First-principles data

Within PET-OMAD-S (machine-learned potential), the Mg₂Ag₃In (101̄0) surface (space group P3̄m1) (16.2-Å-thick slab) is found to have a surface energy of 0.91 J/m^2.
The (110) surface of MnFe3CoNi (space group P4mm) (6.9 Å film) was studied in MACE-MPA-0 (machine-learned potential), where its surface energy equals 2.51 J/m^2.
the ZrGeO₄ (010) surface (space group P2₁/c) (7.0-Å-thick slab) was studied in GGA-PBEsol, where its surface energy equals 1.14 J/m^2.
Within OFR2, the Nb₄ZnSi (101) surface (space group P4/mcc) (7.8-Å-thick slab) (remark: doubtful: it includes the strain energy of another functional's geometry) is found to have a surface energy of 2.43 J/m^2.
the Ga₃BN₃P (112̄0) surface (space group P3m1) (4.8-Å-thick slab) was studied in r²SCAN+rVV10 (remark: doubtful: it includes the strain energy of another functional's geometry), where its surface energy equals 1.81 J/m^2.
Within vdW-DF-C09, the PdNi₅ (112̄0) surface (space group P6̄m2) (3.8-Å-thick slab) (remark: doubtful: it includes the strain energy of another functional's geometry) is found to have a surface energy of 2.76 J/m^2.
The (100) surface of LaScPt2Zn (space group I-4m2) (8.1 Å film) was studied in GGA-PBEsol, where its surface energy equals 1.32 J/m^2.
the YbNi₂B₂C (100) surface (space group I4/mmm) (3.5-Å-thick slab) was studied in r²SCAN, where its surface energy equals 2.23 J/m^2.
Within HSE, the WMn₂Si (110) surface (space group Fm3̄m) (10.1-Å-thick slab) (remark: doubtful: it includes the strain energy of another functional's geometry) is found to have a surface energy of 2.13 J/m^2.
The (101) surface of Ca5Ag4Zn (space group P4/mmm) (7.2 Å film) was studied in HSE (remark: doubtful: it includes the strain energy of another functional's geometry), where its surface energy equals 0.70 J/m^2.
the Cu₂AsSe₂S (010) surface (space group Cmc2₁) (3.7-Å-thick slab) was studied in HSE12 (remark: doubtful: it includes the strain energy of another functional's geometry), where its surface energy equals 0.10 J/m^2.
the ZnTiN₂ (010) surface (space group Pna2₁) (6.5-Å-thick slab) was studied in r²SCAN+rVV10, where its surface energy equals 2.00 J/m^2.
the Mg₃Y₃PtPd₂ (101̄0) surface (space group P6̄2m) (19.0-Å-thick slab) was studied in r²SCAN, where its surface energy equals 1.21 J/m^2.
Within EAM (force field), the (100) surface of Fe3PtNi2 (space group Cmmm) (3.6 Å film) is found to have a surface energy of 2.17 J/m^2.
the RbAu₃Si (112̄0) surface (space group R3m) (17.0-Å-thick slab) was studied in GGA-PBEsol, where its surface energy equals 0.59 J/m^2.
Within optB88-vdW, the Sc₂Hf₂Zr (101̄1) surface (space group R3̄m) (8.2-Å-thick slab) (remark: doubtful: it includes the strain energy of another functional's geometry) is found to have a surface energy of 1.64 J/m^2.